Simulation summary

C8H5FeNO2S in P21/m by r²SCAN+rVV10 → energy above the convex hull 332 meV/atom, E_coh per atom 5.24 eV atom⁻¹, D_calc 1.84 g/cm^3